optB88-vdW//rev-vdW-DF2 predicts that cyclo[C(C(CH₂)₂)CCHC(CH₃)CHCH]* → cyclo[C(C(CH)(CH₂))CCHC(CH₃)CHCH]* + H* on Ru(101̄5) (remark: the same calculation in rev-vdW-DF2 missed its lab check) has an activation energy from the adsorbed reactant of 0.47 eV.